Computed values

Crystal, System, Method, Remark, Result
protonolysis reaction WOF4(g) + N2H4(g) → WO(NH2NH)F3(g) + HF(g), -, CCSD(T)//ωB97X-D3(BJ), the same calculation in ωB97M-V missed its lab check on transition metals' reaction enthalpies, reaction enthalpy ΔHr (298 K) 6.7 kJ/mol
unsupported (110) nanosheet comprising 6 cationic layers of t-HfO2 (P42/nmc), "hkl for a 3.6 × 3.6 × 5.2 Å cell, 1 O_ads (peroxo) per 26 Å² cell per side", HSE06 on r2SCAN+rVV10 geometries, not checked against measurements; it may have no barrier to the lower form; the bare film was held to its symmetry; only metastable, "energy of the peroxide-bearing film minus that of the bare film and the O2 consumed, per added O 0.044 eV; ionisation energy change ΔIE from the bare film (bulk band-edge reference, two-face average) -0.29 eV"
"SrTiO3 (perovskite, 4 f.u. cell, 3 Ba in place of Sr)", "lowest arrangement found, (001) film at +2% biaxial strain, space group Pmm2, pseudocubic axes a ≤ b", r2SCAN+rVV10, "not checked against measurements; for one orientation of the dopants; the cell is polar, so this may be a frozen ferroelectric's response; omits the quantum motion that keeps real SrTiO3 non-polar; includes local shifts around the defects", ionic polarisation using formal charges 28.0 μC cm⁻²
H/Si0.5Ge0.5(100)-(2×1) (1 H per dimer atom) + HCl (2.4 nm⁻²), "recoil ejection of SiCl3 from the surface, recoil group: whole SiCl3, direction: outward normal, surface attachment: 1 Si-Ge bond, depth of group's Si below highest atom: 1.08 Å, cell: 1.22 nm², temperature: 0 K", r2SCAN+rVV10 on r2SCAN geometries, not checked against measurements, energy required to fully detach neutral SiCl3 without re-optimisation of either fragment 3.04 eV